Calculations on orthorhombic Bi2Fr9Sb (Immm) with HSE06 yield a Sb–neighbour distance averaged over the 8 closest atoms of 4.086 Å.
With HSE06, we obtain for Fr9BiSb2 (Immm) a Sb–neighbour distance averaged over the 8 closest atoms of 4.098 Å.